Calculated properties

rhombohedral NbCo3Si4 [R3, #146] was studied in optB88-vdW (remark: doubtful: it includes the strain energy of another functional's geometry), where its formation enthalpy equals -0.26 eV per atom.